Simulation summary

## P substituting for Si at the coincidence interface of Si-terminated CoSi2(111) with β-Si3N4(0001), substituting for Si 2.3 Å from the interface plane, one solute atom per 0.49 nm², matched at 4:1 surface cells, rotated by 0°, Si3N4 strained by -1.2% and -1.2%
r2SCAN results
remark: not checked against measurements; an idealized interface, with no sites tried inside the Si3N4
segregation energy from a substitutional site in bulk CoSi2 (negative if bound): 0.06 eV

## α-quartz SiO2 in P3221, Ga substitutional on Si, charge 0, spin 1/2, about C1 symmetry, nucleus: Si with 4 O at 1.60 to 1.63 Å, 3.53 Å from the atom with the most spin
r²SCAN on HSE06 geometries results
remark: HSE06, which gave the structure, may spread the hole too far; the isotropic part lacks core polarization
isotropic ²⁹Si hyperfine coupling a: 3.58 MHz
axial ²⁹Si hyperfine coupling b (A∥ = a + 2b): -0.41 MHz

## the gas-phase reaction TaCl4(Me-amd) → TaCl4 + Me-amd, Me-amd: N,N'-dimethylacetamidinato
a collision-limit estimate on ωB97M(2)//PBE0-D3(BJ) results
remark: not checked against measurements
log10 of an upper bound on the high-pressure rate constant in s⁻¹ (200 °C): -24.5
log10 of an upper bound on the high-pressure rate constant in s⁻¹ (300 °C): -16.8
log10 of an upper bound on the high-pressure rate constant in s⁻¹ (400 °C): -11.4

## amorphous InGaZnO4 (a-InGaZnO4), Zn atom (bonded to 4 O; to 5 O without the defect; 2.57 Å from the defect) at an O vacancy (charge +2; the missing O was bonded to 2 In and 2 Zn; nearest metals Zn at 2.1 Å, In at 2.3 Å, In at 2.4 Å, Zn at 2.6 Å and Ga at 3.2 Å)
LAK on r²SCAN geometries results
remark: such values missed their lab check; a learned potential made the glass
quadrupole coupling C_Q of ⁶⁷Zn: 23.8 MHz

## amorphous Si3N4 surface with 4.3 NH2 nm⁻² and 4.3 NH nm⁻², reaction [C5H7O2]* + RuCp2 → C5H5* + [C5H7O2]Ru(C5H5) (RuCp2 = bis(cyclopentadienyl)ruthenium) at a full inhibitor layer of acetylacetone (enol) (bound by Hacac + NH2* → C5H7O2* + NH3; 3.4 per nm²), A = 1.16 nm² per cell
ωB97M-V//r²SCAN+rVV10 results
remark: not checked against measurements; from a constrained structure, not a true saddle; its edge-sharing tetrahedra may be unusually reactive; one patch of a glass that a learned potential made; the slab has a lower form
transition-state energy (relative to the separated reactants): 6.68 eV
activation barrier (from the adsorbed state): 7.40 eV

## a-Ga-Zn-O (cation ratio Ga:Zn = 5:1), O atom (neighbours Ga at 1.81 Å (which has 5 O), Ga at 1.81 Å (4 O), Ga at 2.28 Å (4 O); 4.45 Å from the defect) at an O vacancy holding one H (charge 0; as H on metal; the missing O was bonded to 3 Ga; nearest metals Ga at 1.8 Å, Ga at 1.9 Å, Ga at 2.3 Å, Ga at 2.9 Å and Ga at 3.3 Å)
r2SCAN results
remark: not checked against measurements; a learned potential made the glass; this form is never the stable one in HSE06
isotropic ¹⁷O hyperfine coupling: -39.2 MHz
principal ¹⁷O hyperfine value (smallest in size): -30.9 MHz
principal ¹⁷O hyperfine value (middle in size): -31.0 MHz
principal ¹⁷O hyperfine value (largest in size): -55.6 MHz

## unimolecular gas-phase decomposition of InH2(NH3) to InH2 + NH3
PBE0-D3(BJ)//ωB97X-D3(BJ) results
remark: not checked against measurements
bond dissociation energy at 0 K: 0.59 eV

## dissociation of adsorbed C2H2 into adsorbed CHC and adsorbed H on the Si-terminated (021) surface of C49-TiSi2 (indexed with a < c < b)
rev-vdW-DF2 results
C-H distance in the transition state (breaking bond): 1.56 Å
magnitude of the transition state's imaginary frequency (rigid slab): 962 cm-1
net Bader charge on the adsorbate in the transition state: -2.14 e
zero-point correction to the forward barrier: -0.17 eV

## clean CoSi2(111) surface with Si–Co–Si trilayer termination, Ge atom (in GeH2; bonded to 2 H, and to Co and Si of the surface) of reacted GeH4 (split into GeH2 (on Co and Si) and 2 × H (on Si)), adsorption density 0.91 nm⁻²
r²SCAN on r²SCAN+rVV10 geometries results
remark: other products may be lower
Bader charge of Ge (ground state): 0.86 e
Bader charge of Ge (with the core hole, counting its charge): 0.61 e
adsorbate's gain of Bader electrons with the core hole (which overstates the charge transfer): 1.03

## bare W(110), reaction AlMe2(OiPr) → AlC4H10O* + CH3* (AlMe2(OiPr) = isopropoxodimethylaluminium) at a full inhibitor layer of aniline (bound by aniline → C6H6N* + ½ H2; 2.0 per nm²), 1.48 nm² cell
r²SCAN+rVV10 results
remark: not checked against measurements; a higher saddle may lie on the way
transition-state energy (relative to the separated reactants): -1.63 eV
activation barrier (from the adsorbed state): 0.13 eV
shift of the transition-state energy by the inhibitor (inhibited less uninhibited surface, each at its best site): 1.35 eV

## HCHO(ad) → CH2(ad) + O(ad) on EtCp/Ru(0001) (EtCp precoverage 1.9 × 10¹⁴ cm⁻²), in-plane cell area 1.59 nm²
rev-vdW-DF2 results
remark: not checked against measurements
reaction energy (each species adsorbed separately): -1.04 eV

## a-Ga-Zn-O (cation ratio Ga:Zn = 1:1), O atom (of those within 4 Å) whose 1s level changes most at an O vacancy (charge 0)
r²SCAN ΔSCF results
remark: not checked against measurements; a learned potential made the glass
core-level O 1s binding-energy shift (relative to its element's mean in the defect-free film, mean over 8 sites): -0.12 eV
core-level O 1s binding-energy shift (relative to its element's mean in the defect-free film, lowest of 8 sites): -1.11 eV
core-level O 1s binding-energy shift (relative to its element's mean in the defect-free film, highest of 8 sites): 0.71 eV
scatter (1σ) of the core-level O 1s binding-energy shift (over 8 sites): 0.62 eV

## yttrium aluminum nitride YAl3N4 in Cm, Mg substitutional on Al, ordered compound, not a random alloy, Wyckoff site 2a, 4 × N at d_avg = 1.95 Å
r2SCAN results
distance from the Mg atom to its nearest neighbour, N (charge +1): 2.03 Å
displacement of the Mg atom from the lattice site (charge +1): 0.55 Å

## first transition state for cleavage of the Si-N bond in the silicon nitride cluster model Si(NH2)2F-NHSiH3 by aqueous HF2⁻, 2 further explicit waters, etchant at 1 mol/L, associative path; at this point: Si-F forms
B3LYP-D4/C-PCM results
Si-N distance (bond to the leaving group): 1.717 Å
magnitude of the imaginary frequency: 96 cm-1
Si-F distance (forming bond): 2.490 Å
angle between the forming bond and the bond to the leaving group: 80 degrees

## reaction GeCl2I2(g) → GeCl2I(g) + I(g)
CCSD(T)//ωB97X-D3(BJ) results
remark: not checked against measurements
bond dissociation energy at 0 K: 2.43 eV

## a-In-Ga-O (cation ratio In:Ga = 1:1), O atom (bonded to 3 In at 2.03 to 2.11 Å), pristine, quenched model 4
HSE06 on r²SCAN geometries results
remark: such values missed their lab check; a learned potential made the glass
quadrupole coupling C_Q of ¹⁷O: 5.82 MHz